Computed values

PBE0 predicts that rhombohedral Sr2Na2NCl3 in R-3m has a theoretical energy gap of 3.49 eV.
r2SCAN+U gives MnO3 in Pm-3m (no spin) a bulk elastic modulus of 215 GPa.
r2SCAN+rVV10 gives monoclinic Pt2Cs4O in C2/m an atomic volume of 28.1 Å3/atom.
r2SCANh gives MgBe3Se4 in I-42m a ΔH_f of -1.05 eV atom⁻¹.
r²SCAN gives InTiF6 in Imma an atomic volume of 19.8 Å3/atom.
GGA-PBEsol predicts that Y2Fe3Co in P63/mmc has an atomic volume of 15.2 Å3/atom.
r²SCAN gives rhombohedral Fe2La5B6 in R-3m an atomic volume of 17.4 Å3/atom.
r2SCANh gives tetragonal potassium vanadium trifluoride (KVF3) in I4/mcm a r²SCANh bandgap E_g of 3.46 eV.